Simulation summary

Sr$_2$IrBiN (No. 123) / r²SCAN+rVV10 (remark: metallic, and in good metals electrons carry most of the heat) / ratio of bulk modulus to shear modulus: 2.41 / longitudinal wave speed c$_L$: 3.67 km/s / shear sound velocity: 1.90 km/s / Debye sound velocity v$_D$: 2.12 km/s / θ$_D$: 218 K / κ$_{ph}$,min: 0.49 W/m·K
In$_2$Se$_3$ (indium sesquiselenide) (No. 164) / r²SCAN+rVV10 / ratio of bulk modulus to shear modulus: 1.94 / longitudinal wave speed c$_L$: 3.16 km/s / shear sound velocity: 1.75 km/s / Debye sound velocity v$_D$: 1.95 km/s / θ$_D$: 196 K / κ$_{ph}$,min: 0.42 W/m·K
MgIn2TiO6 (R3) / r2SCAN / ratio of bulk modulus to shear modulus: 2.14 / longitudinal wave speed c$_L$: 6.77 km/s / shear sound velocity: 3.63 km/s / Debye sound velocity v$_D$: 4.05 km/s / θ$_D$: 536 K / κ$_{ph}$,min: 1.5 W/m·K
La$_2$Mn$_2$Si$_2$C (No. 12) / r2SCAN (remark: metallic, and in good metals electrons carry most of the heat) / ratio of bulk modulus to shear modulus: 1.44 / longitudinal wave speed c$_L$: 5.06 km/s / shear sound velocity: 3.04 km/s / Debye sound velocity v$_D$: 3.36 km/s / θ$_D$: 375 K / κ$_{ph}$,min: 0.87 W/m·K
La$_5$Pb$_3$Sb (No. 193) / r2SCAN (remark: metallic, and in good metals electrons carry most of the heat) / ratio of bulk modulus to shear modulus: 1.81 / longitudinal wave speed c$_L$: 3.06 km/s / shear sound velocity: 1.72 km/s / Debye sound velocity v$_D$: 1.92 km/s / θ$_D$: 176 K / κ$_{ph}$,min: 0.34 W/m·K
V$_2$Ru$_3$Ga (No. 123) / r2SCAN (remark: metallic, and in good metals electrons carry most of the heat) / ratio of bulk modulus to shear modulus: 2.13 / longitudinal wave speed c$_L$: 6.42 km/s / shear sound velocity: 3.45 km/s / Debye sound velocity v$_D$: 3.85 km/s / θ$_D$: 483 K / κ$_{ph}$,min: 1.3 W/m·K
Pd6Cu5Ge (Cmmm) / r2SCAN (remark: metallic, and in good metals electrons carry most of the heat) / ratio of bulk modulus to shear modulus: 4.15 / longitudinal wave speed c$_L$: 4.65 km/s / shear sound velocity: 1.99 km/s / Debye sound velocity v$_D$: 2.24 km/s / θ$_D$: 282 K / κ$_{ph}$,min: 0.85 W/m·K
FeMoTe$_2$ (No. 156) / r²SCAN+rVV10 / ratio of bulk modulus to shear modulus: 1.85 / longitudinal wave speed c$_L$: 3.19 km/s / shear sound velocity: 1.79 km/s / Debye sound velocity v$_D$: 1.99 km/s / θ$_D$: 208 K / κ$_{ph}$,min: 0.46 W/m·K
Pt$_3$Zn (No. 139) / r2SCAN (remark: metallic, and in good metals electrons carry most of the heat) / ratio of bulk modulus to shear modulus: 3.28 / longitudinal wave speed c$_L$: 4.25 km/s / shear sound velocity: 1.98 km/s / Debye sound velocity v$_D$: 2.23 km/s / θ$_D$: 270 K / κ$_{ph}$,min: 0.76 W/m·K
SrMg$_{11}$Al (No. 12) / r2SCAN (remark: metallic, and in good metals electrons carry most of the heat) / ratio of bulk modulus to shear modulus: 1.40 / longitudinal wave speed c$_L$: 6.06 km/s / shear sound velocity: 3.66 km/s / Debye sound velocity v$_D$: 4.05 km/s / θ$_D$: 417 K / κ$_{ph}$,min: 0.89 W/m·K
Ta$_2$FePdSn$_2$ (No. 122) / r2SCAN / ratio of bulk modulus to shear modulus: 2.21 / longitudinal wave speed c$_L$: 4.92 km/s / shear sound velocity: 2.61 km/s / Debye sound velocity v$_D$: 2.92 km/s / θ$_D$: 327 K / κ$_{ph}$,min: 0.80 W/m·K
MgTi2Co2Ir2Al (P-4m2) / r2SCAN (remark: metallic, and in good metals electrons carry most of the heat) / ratio of bulk modulus to shear modulus: 2.07 / longitudinal wave speed c$_L$: 5.56 km/s / shear sound velocity: 3.01 km/s / Debye sound velocity v$_D$: 3.36 km/s / θ$_D$: 418 K / κ$_{ph}$,min: 1.1 W/m·K
Nb$_4$GaC$_2$ (No. 63) / r2SCAN (remark: metallic, and in good metals electrons carry most of the heat) / ratio of bulk modulus to shear modulus: 2.08 / longitudinal wave speed c$_L$: 6.82 km/s / shear sound velocity: 3.69 km/s / Debye sound velocity v$_D$: 4.12 km/s / θ$_D$: 510 K / κ$_{ph}$,min: 1.4 W/m·K
La$_4$IrTeSe$_2$ (No. 10) / r²SCAN+rVV10 (remark: metallic, and in good metals electrons carry most of the heat) / ratio of bulk modulus to shear modulus: 2.01 / longitudinal wave speed c$_L$: 3.88 km/s / shear sound velocity: 2.12 km/s / Debye sound velocity v$_D$: 2.37 km/s / θ$_D$: 228 K / κ$_{ph}$,min: 0.47 W/m·K
BaHgS2 (Pmc21) / r²SCAN+rVV10 / ratio of bulk modulus to shear modulus: 2.17 / longitudinal wave speed c$_L$: 3.38 km/s / shear sound velocity: 1.80 km/s / Debye sound velocity v$_D$: 2.02 km/s / θ$_D$: 198 K / κ$_{ph}$,min: 0.42 W/m·K
SrY3Rh8 (R3m) / r2SCAN (remark: metallic, and in good metals electrons carry most of the heat) / ratio of bulk modulus to shear modulus: 2.64 / longitudinal wave speed c$_L$: 5.03 km/s / shear sound velocity: 2.53 km/s / Debye sound velocity v$_D$: 2.83 km/s / θ$_D$: 323 K / κ$_{ph}$,min: 0.82 W/m·K
Pd9InGa2 (P4/mmm) / r2SCAN (remark: metallic, and in good metals electrons carry most of the heat) / ratio of bulk modulus to shear modulus: 4.40 / longitudinal wave speed c$_L$: 4.48 km/s / shear sound velocity: 1.87 km/s / Debye sound velocity v$_D$: 2.11 km/s / θ$_D$: 255 K / κ$_{ph}$,min: 0.75 W/m·K
TiTaPd$_4$ (No. 123) / r2SCAN (remark: metallic, and in good metals electrons carry most of the heat) / ratio of bulk modulus to shear modulus: 3.13 / longitudinal wave speed c$_L$: 4.95 km/s / shear sound velocity: 2.34 km/s / Debye sound velocity v$_D$: 2.64 km/s / θ$_D$: 315 K / κ$_{ph}$,min: 0.86 W/m·K
Sc$_3$SbTe$_2$ (No. 71) / r²SCAN+rVV10 (remark: metallic, and in good metals electrons carry most of the heat) / ratio of bulk modulus to shear modulus: 1.84 / longitudinal wave speed c$_L$: 4.61 km/s / shear sound velocity: 2.59 km/s / Debye sound velocity v$_D$: 2.88 km/s / θ$_D$: 292 K / κ$_{ph}$,min: 0.63 W/m·K
Rb$_2$SBr$_6$ (No. 225) / r²SCAN+rVV10 / ratio of bulk modulus to shear modulus: 1.84 / longitudinal wave speed c$_L$: 2.77 km/s / shear sound velocity: 1.56 km/s / Debye sound velocity v$_D$: 1.73 km/s / θ$_D$: 165 K / κ$_{ph}$,min: 0.33 W/m·K
Ni$_5$Al (No. 12) / r2SCAN (remark: metallic, and in good metals electrons carry most of the heat) / ratio of bulk modulus to shear modulus: 2.17 / longitudinal wave speed c$_L$: 6.35 km/s / shear sound velocity: 3.39 km/s / Debye sound velocity v$_D$: 3.79 km/s / θ$_D$: 510 K / κ$_{ph}$,min: 1.5 W/m·K
AgAu$_2$F$_{12}$ (No. 2) / r²SCAN+rVV10 / ratio of bulk modulus to shear modulus: 2.52 / longitudinal wave speed c$_L$: 2.52 km/s / shear sound velocity: 1.28 km/s / Debye sound velocity v$_D$: 1.44 km/s / θ$_D$: 180 K / κ$_{ph}$,min: 0.50 W/m·K
AgScS$_2$ (No. 164) / r2SCAN / ratio of bulk modulus to shear modulus: 3.91 / longitudinal wave speed c$_L$: 4.72 km/s / shear sound velocity: 2.06 km/s / Debye sound velocity v$_D$: 2.33 km/s / θ$_D$: 258 K / κ$_{ph}$,min: 0.68 W/m·K
Pd$_3$Te (No. 82) / r2SCAN (remark: metallic, and in good metals electrons carry most of the heat) / ratio of bulk modulus to shear modulus: 11.7 / longitudinal wave speed c$_L$: 3.76 km/s / shear sound velocity: 1.04 km/s / Debye sound velocity v$_D$: 1.19 km/s / θ$_D$: 136 K / κ$_{ph}$,min: 0.48 W/m·K